First-principles data

According to r2SCAN+D3(BJ), F6 N1 O2 Pt1 [Cmmm] (uniaxially strained by +1.6% along [010], zero transverse strain) has a mean NN distance of 1.673 angstrom, a distance from fluorine to the closest atom in its first coordination shell of 1.896 angstrom and a distance from fluorine to the furthest atom in its first coordination sphere of 1.913 angstrom.